DFT results

According to r2SCAN, a slab cut parallel to the (11-20) plane of SrHgO2 (thickness: approx. 12 Å) has an electron affinity of 2.1 eV.